{"compound": "tetragonal Cd2GeSiP4", "space_group": "I-4, No. 82", "method": "r2SCAN", "donor level depth E_C − E_D (hydrogenic model) [meV]": 25.4, "a_B* of a hydrogen-like donor [angstrom]": 22.0, "ε_static (point-charge screening)": 12.7}
{"compound": "rhombohedral LuSc(BO3)2", "space_group": "R-3, No. 148", "method": "r2SCAN", "bulk elastic modulus [GPa]": 168}
{"compound": "tetragonal Sc5Te", "space_group": "P4/mmm, No. 123", "method": "r2SCAN+rVV10", "ρ_calc [g/cm^3]": 4.10, "energy relative to competing phases [meV per atom]": 85, "cohesive energy per atom [eV/atom]": 4.32, "total DOS at the Fermi energy [per eV per atom]": 0.91}
{"compound": "orthorhombic NbCo47Ga16", "space_group": "Fmm2, No. 42", "method": "r2SCAN", "total magnetic moment per atom [μB per atom]": 1.2}
{"compound": "triclinic AuSi29N40", "space_group": "P1, No. 1", "method": "r2SCAN", "remark": "the magnetic order is undecided", "site magnetic moment (max.) [μB]": 0.25, "magnetization [T]": 0.02, "energetic preference for ferromagnetism over the lowest-lying alternative ordering [meV per magnetic atom]": 0.0}
{"compound": "chalcopyrite AgGaTe2", "system": "neutral vacancy on the Te sublattice (V_Te)", "method": "r2SCAN+rVV10", "change in total cell magnetization due to one vacancy [μB]": 0.00}
{"compound": "orthorhombic Ti2Nb3C5", "space_group": "Immm, No. 71", "system": "(001) surface", "method": "r2SCAN", "remark": "on (001), O next to Ti, H to C and Ti", "dissociation barrier of adsorbed H2O (r2SCAN) [eV]": 0.49, "H2O dissociation TS energy (r2SCAN) [eV]": -0.148}
{"compound": "orthorhombic YScSe3", "space_group": "Pnma, No. 62", "method": "G0W0@r2SCAN (with r2SCAN's spin-orbit coupling added)", "calculated min. direct gap (G0W0, incl. SOC) [eV]": 2.72, "calculated difference between the direct and fundamental band gaps (G0W0+SOC) [eV]": 0.21}
{"compound": "CaSnO3", "space_group": "R-3", "method": "the study of doping limits (r2SCAN, against HSE06's band edges)", "n-type doping limit (E_CBM − E_F) [eV]": 0.14, "lowest Fermi level attainable by p-type doping, referenced to the VBM [eV]": 1.72}
{"compound": "orthorhombic ZrGa2", "space_group": "Cmmm, No. 65", "method": "r2SCAN", "ρ_calc [g/cm^3]": 7.21, "cohesive energy per atom [eV/atom]": 4.41, "total DOS at the Fermi energy [per eV per atom]": 0.306}
{"compound": "hexagonal GdGaAl", "space_group": "P-6m2, No. 187", "method": "r2SCAN", "volume per atom [Å3/atom]": 22}
{"compound": "ZrTa2N", "space_group": "P4/nmm", "system": "dilute Fe solute", "method": "r2SCAN", "solution energy of Fe [eV]": 0.67, "ΔH_sol(Fe) at saturation [eV]": 0.86, "change in crystal volume on incorporating a single iron impurity [Å^3]": -5.8}
{"compound": "monoclinic Pd8Cu2In", "space_group": "C2/m, No. 12", "method": "r2SCAN", "bulk elastic modulus [GPa]": 172}
{"compound": "HfTiO4", "space_group": "P21212", "system": "(102) surface", "method": "r2SCAN", "surface energy γ [J/m2]": 1.2}
{"compound": "orthorhombic Y5In2O2", "space_group": "Imma, No. 74", "system": "(001) surface", "method": "r2SCAN", "work function [eV]": 3.2}
{"compound": "orthorhombic KGaSb4", "space_group": "Pnma, No. 62", "method": "r2SCAN+rVV10", "heat of formation [eV/atom]": -0.3}
{"compound": "rucklidgeite (PbBi2Te4)", "method": "HSE06", "calculated direct band gap [eV]": 0.94}
{"compound": "trigonal Nb2MoO6", "space_group": "P-31m, No. 162", "method": "r2SCAN+rVV10", "ρ_calc [g/cm^3]": 6.02, "energy relative to competing phases [meV per atom]": 115, "cohesive energy per atom [eV/atom]": 6.60, "total DOS at the Fermi energy [per eV per atom]": 0.04}
{"compound": "cubic Ti2Ni", "space_group": "Fd-3m, No. 227", "system": "(110) surface", "method": "r2SCAN", "hydrogen adsorption energy calculated with the r²SCAN functional [eV]": -1.29, "sulfur adsorption energy calculated with the r²SCAN functional [eV]": -3.872, "hydrogen adsorption energy minus sulfur adsorption energy with the r2SCAN meta-GGA functional [eV]": 2.58}
{"compound": "orthorhombic Mg3NiRh2", "space_group": "Cmmm, No. 65", "system": "(010) surface", "method": "r2SCAN", "surface energy γ [J/m2]": 1.6}
{"compound": "tetragonal Mg6In2N", "space_group": "P4/mmm, No. 123", "system": "Be interstitial defect (Be_i)", "method": "r2SCAN", "volume occupied by a single inserted Be atom [Å^3]": 28.0, "change in total cell magnetisation on addition of one beryllium atom [μB]": 0.00}
{"compound": "Tl2MgSnSe4", "space_group": "I-42m", "system": "start: r²SCAN", "method": "G0W0@r2SCAN", "lowest direct r2SCAN+G0W0 bandgap [eV]": 1.57, "smallest vertical gap minus band gap by single-shot GW on r2SCAN orbitals [eV]": 0.00}
{"compound": "AcTe", "space_group": "Fm-3m", "method": "r2SCAN+rVV10", "bulk elastic modulus [GPa]": 58}
{"compound": "half-Heusler LiGaSn", "space_group": "F-43m", "system": "(100) surface", "method": "r2SCAN+rVV10", "surface energy γ [J/m2]": 1.0}